Simulation summary

compound & space group & case & functional & remark & classical capture barrier from the configuration-coordinate curves (hole capture at charge 0) [eV] \\
\hline
InGaZnO4 & P2/m & S on O's site, with its cations ordered, on the O site with 1 Ga + 3 In neighbours at a mean 2.15 Å, net spin 1 μB at charge +1 and 0 μB at charge 0, in a metastable form at charge +1 & DD-r2SCAN & one charge is never the lowest (negative U); the carrier changes its orbital on the way; from an extrapolated curve; such barriers missed their lab check, and real ones can be far lower & 0.01 \\